First-principles data

r2SCAN gives ZnGaAlS4 (#82) (-2.4% biaxial strain in the (001) plane) (remark: doubtful) an effective mass of electrons of 0.31 m_e.
r2SCAN predicts that K2Au2HfTe4 (C222) (remark: doubtful) has an effective mass of electrons of 0.39 m_e.
r2SCAN gives Pb2AgCuS2F2 (#115) an effective mass of electrons of 0.77 m_e.
MGGAC predicts that AuAgS4 (P2/c) has an effective mass of electrons of 0.36 m_e.
PBEsol predicts that AuIn5S4Se4 (#111) (remark: doubtful: the gap is so narrow that the bands may be inverted) has an effective mass of electrons of 0.07 m_e.
optPBE-vdW gives SnO2 (tin dioxide) (#87) an effective mass of electrons of 0.30 m_e. When SnO2 (rutile, P42/mnm) is measured, the electron mass is 0.24 m_e.
r2SCAN+rVV10 gives Ba4Zr3TiO12 (#123) (at 4 GPa) an effective mass of electrons of 0.76 m_e.
optB88-vdW gives C22H12N2O2S (#2) (at 2 GPa) (remark: doubtful) an effective mass of electrons of 4.07 m_e.
WC predicts that TlBiS2 (thallium bismuth sulfide) (#160) has an effective mass of electrons of 0.17 m_e.
HISS gives Mg3PbSe2Te2 (#42) an effective mass of electrons of 0.51 m_e.
HSE06+D3 predicts that AgTlBr2Cl2 (Cm) has an effective mass of electrons of 0.47 m_e.
r2SCAN predicts that ScAuSnS3 (#63) (on the lattice of YAuSnS3) (remark: doubtful) has an effective mass of electrons of 0.53 m_e.
BEEF-vdW predicts that C34H44 (#2) has an effective mass of electrons of 5.40 m_e.
PBEsol predicts that Zn6SSeTe4 (#156) has an effective mass of electrons of 0.11 m_e.
PBEsol gives PbZnTe2 (#122) an effective mass of electrons of 0.42 m_e.
r2SCAN gives PbCdSe2 (#26) an effective mass of electrons of 0.47 m_e.
r2SCAN+D3(BJ) gives CdI2-type hafnium diselenide an effective mass of electrons of 0.49 m_e.
rVV10 predicts that C7H5Br2NO2 (#2) (-3% uniaxial strain along [001]) (remark: doubtful) has an effective mass of electrons of 5.39 m_e.
r2SCAN gives CsHgN3O6 (#146) (remark: doubtful: two programs disagree under PBEsol) an effective mass of electrons of 0.45 m_e.
HSE06+D3(BJ) gives Sc2BiSbS6 (#8) an effective mass of electrons of 0.59 m_e.
WC gives Bi2S2Se (#71) (remark: doubtful) an effective mass of electrons of 0.16 m_e.
LDA predicts that perovskite magnesium metagermanate has an effective mass of electrons of 0.37 m_e.
rMGGAC gives BaPtTeO6 (P312) an effective mass of electrons of 1.66 m_e.
LDA gives CSe2 (Pbcn) (remark: doubtful) an effective mass of electrons of 1.40 m_e.
r2SCAN-L predicts that CsLi2Cl3 (#115) has an effective mass of electrons of 0.72 m_e.
PBEsol gives InAl5NAs5 (#25) an effective mass of electrons of 0.14 m_e.
r2SCAN+D3(BJ) gives HfS3 (hafnium trisulfide) (#11) (-3% uniaxial strain along [100]) an effective mass of electrons of 0.66 m_e.
r2SCAN predicts that SrHOF (#186) has an effective mass of electrons of 0.50 m_e.
HSE06 predicts that Mg3Zn2STe4 (#160) has an effective mass of electrons of 0.23 m_e.
HLE16 predicts that N (nitrogen) (#12) (at 2 GPa) has an effective mass of electrons of 2.27 m_e.
MS0 gives MgLu2HfO6 (R3) an effective mass of electrons of 0.47 m_e.
rev-vdW-DF2 gives Sr2GaSe4 (#14) an effective mass of electrons of 0.66 m_e.